Computed values

InGaPAs in I212121, orthorhombic by GGA-PBEsol → length of lattice vector a 5.748 angstrom, b 5.751 angstrom, cell parameter along the c axis 11.59 angstrom, crystal density 5.036 g/cm3, mean NN distance 2.444 angstrom, shortest center-to-vertex distance in the Ga coordination polyhedron 2.385 angstrom